- filled β-Mn-type Mo3Ni2N: HSEsol (remark: doubtful: the average over energy may be far from the value at the Fermi level itself, and can even change the other way) density of states within about 0.4 eV of the Fermi level 0.399 states/eV per atom
- rhombohedral V2CGe in R3m: vdW-DF2 density of states within about 0.4 eV of the Fermi level 0.684 states/eV per atom
- Ca2Pt2Pd2P3 in I-4m2, neutral P vacancy (5-fold site), 36-atom cell: r²SCAN density of states within about 0.4 eV of the Fermi level 0.386 states/eV per atom
- BaGaP2O8 in C2/m: HSE06 density of states within about 0.4 eV of the Fermi level 0.432 states/eV per atom
- cubic MnFe2Si in Fm-3m, Ca incorporated on the Mn sublattice (Ca_Mn), substitution level 1/8: r²SCAN (remark: doubtful) density of states within about 0.4 eV of the Fermi level 0.519 states/eV per atom, spin polarisation near the Fermi level 48.77 %, net spin moment of the cell 19 μB, largest spin moment on one atom 2.987 μB
- orthorhombic Pb4Si4Ge3C5 in Imm2: WC density of states within about 0.4 eV of the Fermi level 0.232 states/eV per atom
- NbRh in P4/mmm, Mn substituting for Rh, 1 in 16: HSE06 density of states within about 0.4 eV of the Fermi level 0.633 states/eV per atom, spin polarisation near the Fermi level -0.84 %, largest spin moment on one atom 4.249 μB
- orthorhombic LiCu2AgO4 in Pmm2: HISS (remark: doubtful: a missing or small moment may come from starting with too little spin, or none) density of states within about 0.4 eV of the Fermi level 0.271 states/eV per atom
- tetragonal BaZn3Al4 in P4/mmm, Si incorporated on the Al sublattice (Si_Al), substitution level 1/16: PBEsol density of states within about 0.4 eV of the Fermi level 0.336 states/eV per atom
- cubic MgYScAl in F-43m: r²SCAN density of states within about 0.4 eV of the Fermi level 0.605 states/eV per atom
- monoclinic Ca3Pt2Ge3 in P2_1/m: mBEEF density of states within about 0.4 eV of the Fermi level 0.472 states/eV per atom
- monoclinic SrZnSn2 in P2_1/m, Ga incorporated on the Zn sublattice (Ga_Zn), 12.5% Ga-doped: HSE06 density of states within about 0.4 eV of the Fermi level 0.224 states/eV per atom
- cubic ScPdCuSn in F-43m, Al incorporated on the Sn sublattice (Al_Sn), substitution level 1/8: HSE06 density of states within about 0.4 eV of the Fermi level 0.281 states/eV per atom
- ZrTi3Pd12 in P-3m1: PBEsol density of states within about 0.4 eV of the Fermi level 0.473 states/eV per atom, shear modulus (Hill average) 96.49 GPa, Young's modulus (Hill average) 250.1 GPa, highest zone-centre vibration of the computed cell 244.0 cm⁻¹, energy of mixing from TiPd3 and ZrPd3 in the P63/mmc structure 8.115 meV/atom, Poisson's ratio (Hill average) 0.296
- Sc8CuC4 in P-1, Hf substituting for Sc (site 1 of 2), 1 in 16: PBEsol (remark: doubtful: it relaxed to a cell whose proportions differ from the given one's by over 8%) density of states within about 0.4 eV of the Fermi level 0.804 states/eV per atom
- rhombohedral Ba3SbO6 in R-3: v2-sregTM density of states within about 0.4 eV of the Fermi level 0.807 states/eV per atom